First-principles data

cubic EuCu in Pm3̄m by r2SCAN meta-GGA → volume dependence of the magnetic moment, ∂ln m/∂ln V 0.15, inverse volume compressibility 41.4 GPa
tetragonal LaCoZnGa₂ in P4/mmm by r2SCAN meta-GGA → volume dependence of the magnetic moment, ∂ln m/∂ln V 2.68, inverse volume compressibility 87.8 GPa
cubic BaCu₃Mn₄O₁₂ in Im3̄ by r2SCAN+U → volume dependence of the magnetic moment, ∂ln m/∂ln V 0.72, inverse volume compressibility 190 GPa
ThCr4Al8 in I4/mmm by r2SCAN meta-GGA → volume dependence of the magnetic moment, ∂ln m/∂ln V 1.19, inverse volume compressibility 98.0 GPa
monoclinic MnVTe₃ in P2₁/m by r2SCAN+rVV10 → volume dependence of the magnetic moment, ∂ln m/∂ln V 0.42, inverse volume compressibility 46.9 GPa
tetragonal Ni₁₂IrGe₃ in P4/mmm by r2SCAN meta-GGA → volume dependence of the magnetic moment, ∂ln m/∂ln V 2.26, inverse volume compressibility 217 GPa
tetragonal Ta₄MnSi in P4/mcc by r2SCAN meta-GGA → volume dependence of the magnetic moment, ∂ln m/∂ln V 2.30, inverse volume compressibility 208 GPa
hexagonal Ba₃Fe₂WO₉ in P6₃mc by r2SCAN+U → volume dependence of the magnetic moment, ∂ln m/∂ln V 0.03, inverse volume compressibility 129 GPa
PuNi3-type GdFe₃ by r2SCAN meta-GGA → volume dependence of the magnetic moment, ∂ln m/∂ln V 0.42, inverse volume compressibility 102 GPa
La2CuCoO6 in P21/c by r2SCAN+U → volume dependence of the magnetic moment, ∂ln m/∂ln V 0.22, inverse volume compressibility 167 GPa
hexagonal EuIn₂As₂ in P6₃/mmc by r2SCAN+rVV10 → volume dependence of the magnetic moment, ∂ln m/∂ln V 0.01, inverse volume compressibility 54.1 GPa
ErMn2Si2 in I4/mmm by r2SCAN meta-GGA (remark: 4f moments left out) → volume dependence of the magnetic moment, ∂ln m/∂ln V 1.01, inverse volume compressibility 132 GPa
Ti3Zn2In in P4/mmm by r2SCAN meta-GGA → volume dependence of the magnetic moment, ∂ln m/∂ln V 0.94, inverse volume compressibility 109 GPa
orthorhombic YSc₂Mg₂ in Cmcm by r2SCAN meta-GGA → volume dependence of the magnetic moment, ∂ln m/∂ln V 0.32, inverse volume compressibility 48.3 GPa
orthorhombic Sc₄SnGeN in Cmcm by r2SCAN meta-GGA → volume dependence of the magnetic moment, ∂ln m/∂ln V 0.90, inverse volume compressibility 95.5 GPa
monoclinic MnVSe₄ in C2/m by r2SCAN+rVV10 → volume dependence of the magnetic moment, ∂ln m/∂ln V 0.33, inverse volume compressibility 36.3 GPa
monoclinic La₅Ru in C2/m by r2SCAN meta-GGA → volume dependence of the magnetic moment, ∂ln m/∂ln V 6.55, inverse volume compressibility 21.9 GPa
monoclinic HfNb₃Mn₈ in Cm by r2SCAN meta-GGA → volume dependence of the magnetic moment, ∂ln m/∂ln V 1.72, inverse volume compressibility 103 GPa
trigonal Ba₉In₃O₂ in P3̄m1 by r2SCAN meta-GGA → volume dependence of the magnetic moment, ∂ln m/∂ln V 1.68, inverse volume compressibility 24.5 GPa
monoclinic Co₃Ir₂Pt₂ in C2/m by r2SCAN meta-GGA → volume dependence of the magnetic moment, ∂ln m/∂ln V 0.65, inverse volume compressibility 248 GPa
orthorhombic Fe₅Ge in Cmmm by r2SCAN meta-GGA → volume dependence of the magnetic moment, ∂ln m/∂ln V 0.59, inverse volume compressibility 164 GPa
MnTi5S10 in P-3m1 by r2SCAN+rVV10 → volume dependence of the magnetic moment, ∂ln m/∂ln V 0.59, inverse volume compressibility 37.9 GPa
orthorhombic Cu₂P₃O₉ in Cmcm by r2SCAN meta-GGA → volume dependence of the magnetic moment, ∂ln m/∂ln V 0.11, inverse volume compressibility 38.7 GPa
tetragonal TiMnRh₄Zn₂ in P4/mmm by r2SCAN meta-GGA → volume dependence of the magnetic moment, ∂ln m/∂ln V 0.57, inverse volume compressibility 197 GPa